First-principles data

At the HSE06+D3(BJ) level, monoclinic ScBiSb₂Se₂Te₄ in Pm (+1.5% (010) biaxial strain) shows a theoretical minimum direct band gap of 1.256 eV. According to mBJ, monoclinic Ag₃Tl₂BiO₆ (silver thallium bismuth oxide) in C2/m has a theoretical minimum direct band gap of 1.978 eV.